Task: estimate the r²SCAN+rVV10 result for tetragonal LuAgS2 in I4_1md.
Answer: energy above competing phases 17 meV/atom